DFT-PBE predicts that orthorhombic magnesium silicon nitride (Pna2_1) (+2% axial strain in the [100] direction) has an electron band mass of 0.34 m0.

DFT-PBE predicts that rhombohedral LaYGa2O6 (R32) has an electron band mass of 0.49 m0.

rSCAN predicts that rhombohedral Ti2Si3C5 (R3m) (+1.2% biaxial strain parallel to (0001)) (remark: doubtful) has an electron band mass of 0.76 m0.

DFT-PBE predicts that tetragonal barium yttrium tantalate (Ba2YTaO6) (P4/mmm) (+1% axial strain in the [110] direction) has an electron band mass of 0.62 m0.

DFT-PBEsol gives orthorhombic LaTiNO2 (I2_12_12_1) an electron band mass of 1.09 m0.

DFT-PBE gives ZrHfO4 (P-4m2) (on the lattice of ZrTiO4) an electron band mass of 0.94 m0.

TPSS gives tetragonal Sr2HfSnO6 (I4/m) an electron band mass of 0.37 m0.

r2SCAN+D4 gives quartz (silica) (P3_221) ((0001)-plane biaxial strain: +3.6%, cell clamped out of plane) an electron band mass of 0.51 m0. In experiments on SiO2 (amorphous), the electron mass is 0.5 m_e (film, tunnelling effective mass, thermally grown thin oxide, Fowler-Nordheim tunnelling).